Simulation summary

MACE-MPA-0 (machine-learned potential) gives UNiPt$_4$ in F$\bar{4}$3m (remark: doubtful: the cell and its end members may not have kept one structure) an energy of mixing from UPt5 and UNi5 in the F-43m structure of 52.68 meV/atom.
PBEsol gives ordered Ga$_{0.5}$Al$_{0.5}$Sb in C222 a density of states within about 0.4 eV of the Fermi level of 0.372 states/eV per atom.